Task: estimate the DFT-r2SCAN result for Zr6N5 in C2/m.
Answer: spectral width of the indefinite-permittivity range 0.00 eV and average interband ε₂ between 800 and 2500 nm 46